First-principles data

The reaction HfCl4 → HfCl3* + Cl* at a full inhibitor layer of 1,2,4-triazole (bound by triazole → C2H3N3*; 2.7 per nm²), less one molecule per cell, on clean W(110) (lateral cell area: 1.48 nm²) was studied in r2SCAN+rVV10 (remark: an unconfirmed saddle), where its Bader charge of the reacting W atom at the transition state equals 0.18 e, its Bader charge of the reacting Hf atom at the transition state equals 2.10 e and its Bader charge of the reacting Cl atom at the transition state equals -0.65 e.